Calculated properties

diamond cubic Si [Fd-3m], C on Si's site next to interstitial Co, net spin 2 μB at charge +1 and 1 μB at charge 0 by DFT-r2SCAN (remark: the pair isn't bound at some charges; one charge would lose its carrier to a band; such values missed their lab check) => ħω_eff, charge state q = +1, along the +1/0 configuration coordinate 20 meV, Franck–Condon shift dFC in charge state 0, from the geometry of charge state +1 0.26 eV, dimensionless Huang–Rhys coupling constant S for the defect relaxing in charge state 0 from its charge +1 geometry 10, ħω_eff, charge state q = 0, along the +1/0 configuration coordinate 25 meV, emission linewidth at 0 K for electron capture by the +1 charge state 0.19 eV
monoclinic zirconium(IV) oxide, N–Si complex (N_{O}–Si_{Zr}), charge +2, spin 1/2, on the O site with 3 Zr at a mean 2.09 Å, about C1 symmetry, nucleus: Zr with 6 O at 2.05 to 2.28 Å and 1 N at 2.24 Å, 2.24 Å from the atom with the most spin by PBEsol on HSE06 geometries (remark: the isotropic part is numerically unsure by about 3 MHz; the isotropic part lacks core polarization) => ⁹¹Zr isotropic hyperfine coupling constant 5.73 MHz